DFT results

r2SCAN+rVV10 gives NaYS2(0001) (R-3m) on top of LuVO4(100) (I4_1/amd) an ideal work of separation (W_sep) of 0.333 J m-2, a shortest distance across the interface of 2.34 Å and a dipole potential step across the interface of -1.09 eV.
r2SCAN+rVV10 with HSE06 band edges gives a film of ZrC(100) (Fm-3m) on Ga2AsP(100) (P-4m2) [zincblende (110)] (remark: this method failed a lab check: a barrier's change between two metals on one substrate) an electron Schottky barrier of 0.360 eV and a hole Schottky barrier of 1.40 eV.